Simulation summary

O-doped Cu Σ5(210) GB (interstitial site 1) by r2SCAN (CP2K, on a learned potential's structure, mesh ang: 28, transmission mesh ang: 130) -> specific resistance 1.249 fΩ m²
grain boundary on the (10-13) plane in Ru by LDA (CP2K, unrelaxed, basis: double-ζ polarised, grid ry: 600, mesh ang: 28, reach ang: 12, transmission mesh ang: 130) -> specific resistance 0.314 fΩ m²
Ru(11-22) GB with O_i at site 1 by LDA (CP2K, on a learned potential's structure) -> specific resistance 0.519 fΩ m²
a Σ17(223) grain boundary in Cu, second form, with S for its roomy atom by r2SCAN (our DFT code, on a learned potential's structure) -> specific resistance 0.55 fΩ m²
a Σ13(320) grain boundary in Cu by r2SCAN (CP2K, on a learned potential's structure, mesh ang: 28, transmission mesh ang: 130) -> specific resistance 0.12 fΩ m²